crystal  case  functional  V 3d share of the extra electron's orbital in the relaxed anion [%]  N 2p share of the extra electron's orbital in the relaxed anion [%]  root-mean-square radius of the extra electron's orbital in the relaxed anion [Å]
gaseous V(NHMe)4  name: tetrakis(methylamido)vanadium  ωB97M-V//ωB97X-D3(BJ)  65  28  1.6